Q: What does r²SCAN ΔSCF on r²SCAN+rVV10 geometries give for a surface Cu atom (bonded to 9 Cu, and to S of the adsorbate; 0.1 Å above the adsorbate-free surface's top heavy atom) beside intact adsorbed MeSH on bare (111)-oriented copper surface (surface concentration Γ = 1.14 nm⁻²) (remark: its lab check passed, but had no case like this)?
A: The Cu 2p3/2 core-level binding energy relative to EF (calibrated against one experimental peak) is 932.80 eV, the Cu 2p3/2 relative binding energy (substrate line set to zero) is 0.00 eV, the initial-state contribution to the Cu 2p3/2 core-level shift relative to the substrate peak is 0.08 eV and the final-state contribution to the Cu 2p3/2 core-level shift relative to the substrate peak is -0.08 eV.